First-principles data

Within r2SCAN+rVV10, amorphous Sn67Ge18Zn9Al6 oxide (remark: a learned potential made the glass) is found to have a Cahill–Pohl κ_min at 300 K of 0.99 W/mK, a κ_min (Cahill-Pohl, high-T limit) of 1.1 W/mK, a longitudinal acoustic velocity of 5.26 km s⁻¹ and a shear sound velocity of 2.74 km s⁻¹.

Within r2SCAN+rVV10, hafnium barium titanium oxide glass (Hf0.48Ba0.4Ti0.12O1.6) (remark: a learned potential made the glass) is found to have a Cahill–Pohl κ_min at 300 K of 0.67 W/mK, a κ_min (Cahill-Pohl, high-T limit) of 0.71 W/mK, a longitudinal acoustic velocity of 3.97 km s⁻¹ and a shear sound velocity of 2.07 km s⁻¹.

hafnium lanthanum silicon barium oxide glass (Hf0.58La0.28Si0.08Ba0.06O1.8) was studied in r2SCAN+rVV10 (remark: a learned potential made the glass), where its Cahill–Pohl κ_min at 300 K equals 0.80 W/mK, its κ_min (Cahill-Pohl, high-T limit) equals 0.87 W/mK, its longitudinal acoustic velocity equals 4.47 km s⁻¹ and its shear sound velocity equals 2.35 km s⁻¹.

Within r2SCAN+rVV10, amorphous Zn46Ga23In17W14 oxide (remark: a learned potential made the glass) is found to have a Cahill–Pohl κ_min at 300 K of 0.83 W/mK, a κ_min (Cahill-Pohl, high-T limit) of 0.90 W/mK, a longitudinal acoustic velocity of 4.30 km s⁻¹ and a shear sound velocity of 2.26 km s⁻¹.

Within r2SCAN+rVV10, Te-Si-Se-In glass (29 at.% Si, 19 at.% Se and 14 at.% In, balance Te) (remark: a learned potential made the glass; its conductivities tend to be high) is found to have a Cahill–Pohl κ_min at 300 K of 0.28 W/mK, a κ_min (Cahill-Pohl, high-T limit) of 0.28 W/mK, a longitudinal acoustic velocity of 2.48 km s⁻¹ and a shear sound velocity of 1.37 km s⁻¹.

Within r2SCAN+rVV10, HfLuON glass (32.4 at.% Hf, 7.1 at.% Lu, 30.2 at.% O and 30.2 at.% N) (remark: a learned potential made the glass) is found to have a Cahill–Pohl κ_min at 300 K of 0.88 W/mK, a κ_min (Cahill-Pohl, high-T limit) of 0.97 W/mK, a longitudinal acoustic velocity of 4.78 km s⁻¹ and a shear sound velocity of 2.48 km s⁻¹.

tantalum zirconium oxide glass (Ta0.7Zr0.3O2.35) was studied in r2SCAN+rVV10 (remark: a learned potential made the glass), where its Cahill–Pohl κ_min at 300 K equals 0.84 W/mK, its κ_min (Cahill-Pohl, high-T limit) equals 0.92 W/mK, its longitudinal acoustic velocity equals 4.41 km s⁻¹ and its shear sound velocity equals 2.43 km s⁻¹.

Within r2SCAN+rVV10, amorphous Si oxynitride with 18% N (remark: a learned potential made the glass) is found to have a Cahill–Pohl κ_min at 300 K of 1.2 W/mK, a κ_min (Cahill-Pohl, high-T limit) of 1.4 W/mK, a longitudinal acoustic velocity of 6.86 km s⁻¹ and a shear sound velocity of 4.04 km s⁻¹.